DFT results

compound; symmetry; system; functional; remark; result
SrFeCoSi2; I-4m2; (100) surface, 7.9 Å film; r²SCAN; doubtful; electron work function 3.79 eV
AlCrF6 (11-20); R-3; 9.9 Å thick; PBEsol; -; ionization energy 7.47 eV
Ba2Se3S; P1; As dopant on a Se site (As_Se) (site 2 of 3), sublattice concentration 1/18; MACE-MPA-0 (machine-learned potential); -; energy of substitution 0.82 eV
NiY6I10; P-1; Te dopant on an I site (Te_I) (site 2 of 5), 5% Te doping; N12; -; "total spin magnetic moment of the cell 0.998 Bohr magnetons; largest on-site spin moment 0.084 Bohr magnetons"
MnLi2F5; C2/c; neutral Mn vacancy (V_Mn), 32 atoms per supercell, pure elements as reference; r²SCAN; doubtful; defect formation energy 7.88 eV
Tm; -; (001) film, about 8 Å thick, with Y for the outermost Tm; PBEsol+U; doubtful; "electronic density of states near the Fermi level (within about 0.2 eV) 2.686 states/eV per atom; spin polarization near E_F -3.05 %"
MnK2GeF6 (10-10); R-3; 7.0 Å thick; MACE-MPA-0 (machine-learned potential); -; surface energy 0.20 J m⁻²
MoWTaSe6; Cm; neutral Se vacancy (V_Se) (site 1 of 6), 27-atom supercell; rVV10; -; electronic density of states near the Fermi level (within about 0.4 eV) 0.447 states/eV per atom
In6P2AsSb3; Pmm2; neutral P vacancy (V_P) (site 1 of 2), 24 atoms per supercell, pure elements as reference; MACE-MPA-0+D3(BJ) (machine-learned potential); -; defect formation energy 1.58 eV
Cu4Au; Immm; -; optB88-vdW; -; electronic density of states near the Fermi level (within about 0.4 eV) 0.292 states/eV per atom
NiRuHfSi2 (100); I-4m2; 7.6 Å thick; MACE-MPA-0 (machine-learned potential); -; surface energy 2.06 J m⁻²
CuAlSeTe; Cc; -; HSE06; -; "computed largest eigenvalue gap in the neighborhood of the Fermi level 2.160 eV; computed HOMO-LUMO energy gap ΔE_HL 2.160 eV"